Task: estimate the HSE06 ΔSCF on r²SCAN+rVV10 geometries result for a surface Hf atom (bonded to 6 O, and to N of the adsorbate; 2.0 Å below the adsorbate-free surface's top heavy atom) beside intact adsorbed aniline on hydroxylated monoclinic HfO<sub>2</sub>(-111) slab carrying 2.3 terminal OH groups, 2.3 bridging OH groups and 2.3 H<sub>2</sub>O molecules per square nanometer of surface (coverage 0.76 per nm²) (remark: its lab check passed, but had no case like this; less sure for a transition metal in a compound).
Answer: core-level Hf 4f7/2 binding-energy shift (relative to the substrate's own line) 0.20 eV